Computed values

We ran r2SCAN with semicore states on an O atom (bonded to 2 Ga and 1 Zn at 1.82 to 2.14 Å) in amorphous InGaZnO4 of low density (4.75 g/cm³) (defect-free, quenched sample 2) (remark: such values missed their lab check; a learned potential made the glass) and found that its electric quadrupole coupling constant C_Q of the O-17 nucleus is -5.45 MHz.